DFT results

compound & space group & system & functional & computed band gap E_g [eV] \\
\hline
Ti2Si & I4/mcm, no. 140 & - & rMS-RPBEl & 0.00 \\
TaNb2WGa2 & P4mm, no. 99 & 2/2 superlattice & r2SCAN & 0.00 \\
Po3As2 & R-3m, no. 166 & - & HSE06+D3(BJ) & 0.00 \\
Ca2Pd4SnGeSi2 & P4mm & 2 + 2 superlattice & HISS & 0.00 \\